zinc-blende HfC (F-43m), (110) surface, 8.9 Å film by GGA-PBE → mean NN distance 2.127 Å, film thickness (nucleus to nucleus) 6.992 Å, shortest nearest-neighbor distance 2.102 Å
copper oxide (CuO) (P42/mmc, No. 131), (101) surface, 10.1 Å thick film by GGA-PBEsol → mean NN distance 1.874 Å, film thickness (nucleus to nucleus) 8.584 Å, shortest nearest-neighbor distance 1.821 Å
δ′-NbN(10-10) surface (P63/mmc, No. 194), 7.7 Å thick film by r2SCAN meta-GGA → mean NN distance 2.157 Å, film thickness (nucleus to nucleus) 6.447 Å, shortest nearest-neighbor distance 2.130 Å
Cu2GaAl2 intermetallic (P3m1, No. 156), (11-20) surface, 8.2 Å thick film by GGA-PBEsol → mean NN distance 2.474 Å, film thickness (nucleus to nucleus) 6.562 Å, shortest nearest-neighbor distance 2.453 Å
tungsten ruthenium oxide (WRuO4) (P-421m, No. 113), (001) surface, 5.7 Å thick film by GGA-PBEsol → mean NN distance 1.834 Å, film thickness (nucleus to nucleus) 4.664 Å, shortest nearest-neighbor distance 1.804 Å
FeSn2 intermetallic (I4/mcm, No. 140), (101) surface, 10.2 Å thick film by GGA-PBEsol (remark: not the ground state) → mean NN distance 2.591 Å, film thickness (nucleus to nucleus) 8.877 Å, shortest nearest-neighbor distance 2.462 Å
chalcopyrite AgAlSe2(110) surface, 4.2 Å thick film by GGA-PBEsol → mean NN distance 2.398 Å, film thickness (nucleus to nucleus) 3.267 Å, shortest nearest-neighbor distance 2.358 Å
L12 LaSn3(111) surface (Pm-3m, No. 221), 5.5 Å thick film by GGA-PBEsol → mean NN distance 3.199 Å, film thickness (nucleus to nucleus) 2.670 Å, shortest nearest-neighbor distance 3.149 Å